Q: What does rev-vdW-DF2//r2SCAN+rVV10 give for the reaction O-H* + Hf(MeCp)2Me2 → O-Hf(MeCp)Me2* + MeCpH (Hf(MeCp)2Me2 = dimethylbis(methylcyclopentadienyl)hafnium) on non-crystalline Al2O3 with 7.2 surface OH groups per square nanometer (2.22 nm² surface unit cell) (remark: not checked against measurements; one patch of a glass that a learned potential made; the slab has a lower form)?
A: The reaction energy (from the separated reactants to the adsorbed products) is -0.86 eV, the reaction energy (from the separated reactants to the separated products) is -0.29 eV and the desorption energy of the gaseous product is 0.57 eV.

Task: estimate the r2SCAN+rVV10 on rescaled rev-vdW-DF2 geometries result for Ru in place of one Si atom in the top plane of the Si-terminated MnP-type RhSi(011) surface (shortest axis b, longest axis c) (remark: the same calculation in rev-vdW-DF2 missed its lab check on pure metals).
Answer: substitution energy (Ru taken from solid Ru, Si returned to solid Si) 3.46 eV and segregation energy (from the like site 4.2 Å deep, negative if this site is favored) -0.71 eV

Task: estimate the rev-vdW-DF2 result for an ordered monolayer of the alkyne C8H6 (Si-H* + R-C≡CH → Si-CH=CHR*, R = phenyl) on (111) face of Si with one Si–H bond per top-layer atom (5.21 molecules per square nanometre, with 2 in the computational cell) (remark: this kind of calculation missed its lab check; such tilts were far too large).
Answer: mean tilt of the tails from the surface normal 12 degrees

Task: estimate the HSE06 on r2SCAN geometries result for an O atom (bonded to 1 Ga and 3 Zn at 1.83 to 2.07 Å) in amorphous In-Ga-Zn oxide (In:Ga:Zn = 3:1:2) (defect-free, quenched sample 4) (remark: such values missed their lab check; a learned potential made the glass; the sign means little, as η is near 1).
Answer: quadrupole coupling C_Q of ¹⁷O 2.50 MHz

Task: estimate the rev-vdW-DF2 result for NH2NH(a) → NHNH(a) + H(a) on the Ir(111) facet (remark: this method missed its lab check).
Answer: activation barrier from the adsorbed reactant 1.05 eV

Task: estimate the LAK on r2SCAN geometries result for an O atom (bonded to 1 In, 2 Ga and 1 Zn; 3.07 Å from the defect) at an O vacancy holding one H (charge +1; as H on metal; the missing O was bonded to 3 In and 1 Zn; nearest metals In at 2.1 Å, In at 2.1 Å, In at 2.5 Å, Zn at 2.7 Å and Ga at 3.1 Å) in a-InGaZnO4 obtained at a quenching rate of 3 K ps⁻¹ (remark: such values missed their lab check; a learned potential made the glass).
Answer: quadrupole coupling C_Q of ¹⁷O -2.40 MHz

Q: What does B2GP-PLYP-D3(BJ)//ωB97X-D3(BJ) give for the gas-phase ion-pair formation e⁻ + LaMe2 → LaMe⁺ + CH3⁻ + e⁻ (remark: not checked against measurements)?
A: The thermochemical threshold energy at 0 K is 8.00 eV.

Task: estimate the B3LYP-D4/C-PCM result for the second transition state in the aqueous cleavage of the Si-N bond of Si(NH2)2(OH)-N(SiH3)2 (a cluster model of silicon nitride) by OH⁻ (3 further explicit waters, etchant at 1 mol/L, associative path; at this point: Si-N breaks).
Answer: Si-N distance (bond to the leaving group) 2.452 Å and magnitude of the imaginary frequency 167 cm-1

Task: estimate the DD-RSH-CAM result for the Sb_{Ge} defect in rutile GeO2 (space group P4_2/mnm, No. 136) (remark: a further charge may be stable; this method missed its lab check).
Answer: highest stable charge 1 e and lowest stable charge 0.00 e

Q: What does r2SCAN give for the F-43m InP host with tellurium incorporated at 3.7% of the phosphorus lattice positions (7.3×10²⁰ cm⁻³) (regular array of uncharged dopant atoms, r2SCAN+rVV10-optimized cell of the undoped host, spin-orbit effects omitted) (remark: not checked against measurements)?
A: The dopant scattering potential for electrons (rms matrix element times cell volume, between states 0.62 Å⁻¹ apart and 0.83 eV from the band edge) is 32 eV Å³.

Q: What does r2SCAN with HSE06 band edges give for interstitial Li in ZrO2 (space group P42/nmc) (in the growth that favours it most, with chemical potentials relative to the elements of -0.64 eV for Li) (remark: a lower state may be missing; not checked against measurements)?
A: The formation energy with Fermi level at valence band top (charge +1) is -3.14 eV and the formation energy with Fermi level in mid gap is -0.28 eV.

Task: estimate the RPBE on r2SCAN geometries result for Ag in solid solution in TiC (space group Fm-3m, No. 225) (chemical potentials bounded by the elemental phases or spontaneous vacancy formation, competing compounds not considered) (remark: the same calculation in r2SCAN missed its lab check).
Answer: equilibrium activation energy of diffusion by C vacancies, from its most stable site (Ti-rich) 2.69 eV and equilibrium activation energy of diffusion by C vacancies, from its most stable site (C-rich) 3.19 eV

Q: What does harmonic transition-state theory on rev-vdW-DF2 give for the decomposition of surface-bound CCHCHC to 2 surface-bound CHC fragments on aluminum/nickel-terminated NiAl(110) (remark: this method missed its lab check on barriers)?
A: The log10 of the forward rate constant in s⁻¹ (200 °C) is -1.5, the log10 of the forward rate constant in s⁻¹ (300 °C) is 1.1, the log10 of the forward rate constant in s⁻¹ (400 °C) is 2.8 and the log10 of the backward rate constant in s⁻¹ (300 °C, per site at unit coverages) is 3.6.

Task: estimate the r2SCAN+rVV10//rev-vdW-DF2 result for the reaction C2H4* → CH2CH* + H* on Sc/Si-terminated ScSi(010) (axes c < a < b) (remark: not checked against measurements).
Answer: reaction energy (each species adsorbed separately) 0.12 eV

Task: estimate the B2GP-PLYP-D3(BJ)//ωB97X-D3(BJ) result for gaseous SiCl2Br2 (name: dibromodichlorosilane).
Answer: vertical ionization energy 10.86 eV and adiabatic ionization energy 10.43 eV

Q: What does r2SCAN + Landauer transport give for the bcc Mo Σ9 (221)[1-10] symmetrical tilt grain boundary containing P (substitutional at Mo site, 3.36 solute atoms/nm²) (remark: this method missed its lab check on pure metals' clean boundaries; may not be converged)?
A: The specific resistance added to the clean boundary's is 0.195 fΩ m², the specific resistance is 1.09 fΩ m², the mean electron reflection probability is 56.6 % and the Landauer conductance per area is 0.5197 ×10¹⁵ S/m².

Q: What does HSE06-D3(BJ)//r2SCAN+rVV10 give for the reaction Hf-O-H* + InMe3 → Hf-O-InMe2* + CH4 (next cycle's ligand exchange; following O-H* + HfCl4 → O-HfCl3* + HCl and then O-HfCl3* + H2O → O-HfCl2(OH)* + HCl and then O-HfCl2(OH)* + H2O → O-HfCl(OH)2* + HCl and then O-HfCl(OH)2* + H2O → O-Hf(OH)3* + HCl; the grafted Hf is bonded to one O and one OH of the surface) on hydroxylated α-cristobalite SiO2(101) with 4.9 single silanols per nm² (surface cell area 1.63 nm²) (remark: not checked against measurements)?
A: The adsorption energy before reaction (negative if bound) is -0.91 eV, the reaction energy (from the separated reactants to the separated products) is -1.47 eV, the reaction energy (from the separated reactants to the separated products, at the best site found) is -1.57 eV, the reaction energy (from the separated reactants to the adsorbed products, before desorption) is -1.60 eV and the desorption energy of the gaseous product is 0.12 eV.

Task: estimate the rev-vdW-DF2 result for cyclo[C(CHCH)CHCHCHCH] adsorbed on Al-terminated RuAl(100) (remark: this method missed its lab check).
Answer: formation energy (against CH4(g) and H2(g)) 7.21 eV

Task: estimate the r2SCAN molecular dynamics result for the recoil ejection of CuF from the surface of F/Cu(111) at a coverage of 4.6 atoms/nm² (kick along the outward normal to the group CuF as a whole with ligands that it shared with its neighbours, which has 9 Cu-Cu and 2 F-Cu bonds to the surface and whose Cu lies 1.45 Å below the highest atom, 0.66 nm² cell at 0 K, one trajectory after a recoil of 5.387 eV) (remark: may be off, as the trajectory didn't conserve energy well).
Answer: greatest force pulling the CuF back 1.83 eV/Å, rise of the CuF at the greatest force 0.780 Å, angle of its flight from the normal (as the CuF comes clear) 6 degrees, kinetic energy of its lateral motion (as the CuF comes clear) 0.01 eV, kinetic energy of its rotation and vibration (as the CuF comes clear) 0.06 eV and kinetic energy of the slab (as the CuF comes clear) 0.22 eV

Task: estimate the transition-state theory on rev-vdW-DF2//r2SCAN+rVV10 (no better than guessing on published processes) result for the initial uptake of tricarbonyl(trimethylenemethane)ruthenium after the inhibitor acetylacetone (enol) (100 Pa; a full layer wherever it stays) on clean Ru(0001) surface versus an a-SiO2 surface with 4.1 OH groups per nm² (at 10 Pa precursor) (remark: this method missed its lab check on sticking probabilities; first steps on ideal surfaces, not a film's selectivity; one patch of a glass that a learned potential made; the reference surface relaxed to a lower form; the slab has a lower form; this approach missed its lab check on selectivity; uptake on Ru(0001) is rough).
Answer: log10 of the uptake rate on Ru(0001) over that on SiO2 (150 °C) -2.7

Q: What does r2SCAN give for the Sn_{i} defect in sinoite (Si2N2O) (ground-state configuration along the migration path) (remark: not checked against measurements)?
A: The relaxation volume (charge 0) is 15.7 Å³.

Q: What does DD-r2SCAN give for the Cu_{Ga} defect in β-Ga2O3 (at the Ga site with 6 O neighbors (average distance 2.00 Å), spin moment 3 μB in the +1 charge state and 2 μB in the 0 charge state) (remark: such values missed their lab check)?
A: The relaxation energy (charge +1, from the geometry of charge 0) is 1.01 eV, the Huang Rhys factor (charge +1, from the geometry of charge 0) is 25, the effective phonon energy (charge +1, along the +1/0 configuration coordinate) is 33 meV, the relaxation energy (charge 0, from the geometry of charge +1) is 1.28 eV, the Huang Rhys factor (charge 0, from the geometry of charge +1) is 29 and the effective phonon energy (charge 0, along the +1/0 configuration coordinate) is 39 meV.

Task: estimate the PBEsol ΔSCF on r2SCAN+rVV10 geometries result for a Cl atom (in Cl3Si; bonded to Si, and to Ni of the surface) of reacted SiCl4 (split into Cl3Si (on Ni and Si) and Cl (on Si)) on bare NiSi (010) substrate (Pnma axes, b < a, c) (surface coverage 0.89 nm⁻²) (remark: its lab check passed, but had no case like this; the thin slab distorts; the surface is metastable, as it has a lower form; other products may be lower).
Answer: core-level Cl 2p3/2 binding energy (from the Fermi level, calibrated to one measured line) 199.51 eV

Task: estimate the r2SCAN + defect scattering theory result for the B_{i} defect in Al (space group Fm-3m, No. 225).
Answer: residual resistivity in the dilute limit 3.35 μΩ cm per at.%